Computed values

Q: What does BEEF-vdW give for the Mn_Ru defect in RuIr2Cu2Al4 (C2, #5) (sublattice concentration 1/4) (remark: doubtful: it includes the strain energy of another functional's geometry)?
A: The ΔE_sub is -0.77 eV.

Task: estimate the DFT-LDA result for the Cl_S defect (site 4 of 4) in V2TaMoS8 (P-6m2, #187) (sublattice concentration 1/24) (remark: doubtful: it includes the strain energy of another functional's geometry).
Answer: ΔE_sub -0.82 eV

Q: What does r2SCAN meta-GGA give for the Al_Ga defect in GaGeO3 (P-31m, #162) (sublattice concentration 1/6)?
A: The ΔE_sub is -3.25 eV.

Task: estimate the r2SCAN meta-GGA result for the Bi_Sb defect (site 3 of 3) in Ga6AlAs4Sb3 (Cm, #8) (sublattice concentration 1/9).
Answer: ΔE_sub 0.60 eV

Task: estimate the r2SCAN+D3(BJ)-ATM result for Te substituting for I (next to 1 Ca and 2 Sr) in SrCaI4 (P2/m) (1 in 16).
Answer: ΔE_sub 2.60 eV

Task: estimate the r2SCAN meta-GGA result for the Ga_Sb defect (site 3 of 3) in La4Ni3Sb8 (Fmm2, #42) (sublattice concentration 1/16).
Answer: ΔE_sub 0.73 eV

Task: estimate the HSE06 hybrid DFT result for the Pb_Ga defect in Ga2Se2Te (I41md, #109) (sublattice concentration 1/12) (remark: doubtful: it includes the strain energy of another functional's geometry).
Answer: ΔE_sub 1.56 eV

Q: What does PET-OMat-S+D3(BJ) (machine-learned potential) give for the Sb_Zn defect in orthorhombic Cu2ZnSiSe4 (sublattice concentration 1/4)?
A: The ΔE_sub is 2.26 eV.

Q: What does PET-MAD-S 1.6 (machine-learned potential) give for the Cu_Zn defect (site 2 of 2) in Pd12Zn3Bi (P4/mmm, #123) (sublattice concentration 1/6)?
A: The ΔE_sub is 1.13 eV.

Task: estimate the r2SCAN+SOC result for the B_C defect (next to 2 Ti and 4 Zr) in ZrTi2C3 (I4/mmm, #139) (sublattice concentration 1/15).
Answer: ΔE_sub 1.47 eV

Task: estimate the WC result for the Si_Sn defect in SrSnO3 (R-3c, #167) (sublattice concentration 1/8) (remark: doubtful: it includes the strain energy of another functional's geometry).
Answer: ΔE_sub -2.82 eV

Q: What does DFT-LDA give for Ti substituting for V (6-fold site) in V3Mo3B4 (C2) (1 in 9) (remark: doubtful: it includes the strain energy of another functional's geometry)?
A: The ΔE_sub is -0.41 eV.

Task: estimate the r2SCAN+rVV10 result for Y substituting for Ra in RaAl2Te4 (I422) (1 in 4) (remark: doubtful).
Answer: ΔE_sub 2.48 eV

Q: What does DFT (PBEsol) give for Re substituting for Mo in A15 Mo3Al (Pm-3n) (1 in 24)?
A: The ΔE_sub is 0.10 eV.

Task: estimate the SevenNet-0 (machine-learned potential) result for the Pt_Co defect in Co2CuAl2 (R-3m, #166) (sublattice concentration 1/14).
Answer: ΔE_sub -1.52 eV

Q: What does SCAN+rVV10 give for the Bi_Pb defect in Pb2TiNbO6 (Fm-3m, #225) (sublattice concentration 1/8) (remark: doubtful: it includes the strain energy of another functional's geometry)?
A: The ΔE_sub is 2.57 eV.